DFT results

| Compound | Symmetry | System | Method | Result | measured |
|---|---|---|---|---|---|
| rhombohedral lanthanum oxyfluoride | - | (0001) surface plane, 13.4 Å film | r²SCAN | calculated smallest direct gap 4.478 eV | - |
| MgScSe2I | I-4m2 | Ti_{Sc} center, 1 in 5 | r²SCAN | net spin moment of the cell 1 μB; largest spin moment on one atom 0.884 μB | - |
| ordered Mg0.75Cd0.25 | P6_3/mmc | (10-11) surface plane, 14.9 Å film | GGA-PBE | work function 3.8 eV | - |
| ordered NbSnS2.5Se1.5 | Cm | - | rev-vdW-DF2 | formation energy -0.7 eV per atom | - |
| galena (lead sulfide) | Fm-3m | (110) surface plane, 12.7 Å film | rSCAN | ionization energy 4.8 eV | PbS (Fm-3m): ionisation energy 5 eV (photoemission threshold) |
| MnPd2 | Pnma | neutral Mn_{Pd} center (site 1 of 2), 24-atom cell, Mn-rich | PET-OMat-S (machine-learned potential) | formation energy 0.5 eV | - |
| InAlO3 | R3c | - | GGA-PBEsol | electron effective mass 0.28 electron masses | - |
| InBNSb | R3m | S substituting for N, 1 in 7 | GGA-PBE | density of states within about 0.4 eV of the Fermi level 0.137 states/eV per atom | - |